First-principles data

Calculations on a Be interstitial in silicon (Si) (total magnetic moment 0 μB for q = +2 and 1 μB for q = +1) with hybrid DFT (HSE06) (remark: such values missed their lab check) yield a Franck–Condon relaxation energy in charge state +2 after a vertical transition from charge state +1 of 0.12 eV and a Franck–Condon relaxation energy in charge state +1 after a vertical transition from charge state +2 of 0.03 eV.

With DD-r²SCAN, we obtain for an Au interstitial in corundum (alumina) (total magnetic moment 0 μB for q = +1 and 1 μB for q = 0, metastable configuration at q = +1) (remark: one charge is never the lowest (negative U); such values missed their lab check) a Franck–Condon relaxation energy in charge state +1 after a vertical transition from charge state 0 of 1.46 eV, a HR factor, q = +1, starting at the q = 0 geometry of 48, an energy of the effective phonon mode at charge +1, 1D configuration coordinate for the +1/0 transition of 24 meV, a Franck–Condon relaxation energy in charge state 0 after a vertical transition from charge state +1 of 1.60 eV, a HR factor, q = 0, starting at the q = +1 geometry of 47 and an energy of the effective phonon mode at charge 0, 1D configuration coordinate for the +1/0 transition of 28 meV.